| Crystal | Space group | Case | Method | Result | observed |
|---|---|---|---|---|---|
| Mg2Al2O5 | P6_3/mmc | - | r2SCAN meta-GGA | effective mass of electrons 0.37 m₀ | - |
| FePdS2 | P-6m2 | at 4 GPa | DFT (PBEsol) | lattice parameter a 3.010 Å; ρ 6.619 g/cc; average nearest-neighbor distance ⟨dNN⟩ 2.223 Å; shortest Pd–X distance (X in the first shell) 2.247 Å; longest Pd–neighbour distance in the first coordination sphere 2.247 Å; ΔV/V -3.345 % | - |
| hcp La | P6_3/mmc | - | HSE12s | Debye temperature from elastic constants 142.0 K | La (double hcp (α), P63/mmc): Debye temperature = 142 K (0 K) |
| Ti4CrN4 | I4/m | - | HSE06 hybrid DFT | calculated band gap 0.0 eV | - |